[PBEsol ΔSCF on r2SCAN geometries] amorphous HfO2 layer between (001)-oriented TiN electrodes with an additional 5.2 oxygen atoms per square nanometre, added O atom (bonded to 2 Ti at 1.87 to 1.90 Å and 1 Hf at 2.09 Å; 1.5 Å into the amorphous HfO2 from the electrode's outer plane) at interstitial O (1.5 Å into the amorphous HfO2 from the electrode's outer plane) in a stack (remark: atoms' shifts narrowly missed their lab check; one small model of the interface; the stack has a lower, rebuilt form; includes a wider rearrangement of the stack; atoms move off their sites; the oxide's binding energies are probably too high): O 1s BE (vs. EF, calibrated to one measured line) = 529.86 eV
[PBE0-D3(BJ)/SMD//B3LYP-D4] aqueous cleavage of the Si-F bond of Si(OSiH3)2(OH)-F (a cluster model of fluorinated SiO2) by acid hydrolysis with H3O⁺, with 3 extra explicit water molecules and 1 M etchant, via an associative route (remark: this method missed its lab check; the change with temperature is unreliable; probably too high, as the hydronium must stay beside the bond): lg(k/s⁻¹) per bond from Eyring theory at 80 °C and c(etchant) = 1 mol/L = -2.7, lg(k/s⁻¹) per bond from Eyring theory at 160 °C and c(etchant) = 1 mol/L = -1.5